## RbKPdBr₄ (Pmmm, No. 47), under +1.12% shear between [001] and [100]
r2SCAN meta-GGA results
εs: 5.0

## CaAg2SiS4 (I-42m)
DFT (PBEsol) results
εs: 9.6